Computed values

Compound; System; Theory; Remark; NQCC C_Q for ¹⁷O [MHz]
amorphous InGaZnO4 of low density (5.53 g/cm³); "O atom (bonded to 1 In and 3 Zn; 3.32 Å from the defect) at an O vacancy holding one H (charge -1; as H on metal; the missing O was bonded to 2 In and 1 Zn; nearest metals In at 2.0 Å, In at 2.1 Å, Zn at 2.7 Å, Zn at 3.5 Å and In at 3.6 Å)"; HSE06 on r²SCAN geometries; "such values missed their lab check; a learned potential made the glass; it may ionize in a larger cell; metals trap two of the electrons, and in HSE06 such forms are almost never as stable as charge +1"; 2.27